First-principles data

When Al-doped 4H-SiC (10^18.9 cm⁻³) grown at 1800 °C with an anion share of 0.8 is calculated with HSE06 defect energies in mass action, the decimal logarithm of the hole number density per cubic centimetre is 17.74, the decimal logarithm of the compensation charge density in cm⁻³ is 14.31 and the μ − μ_sat is -0.663 eV.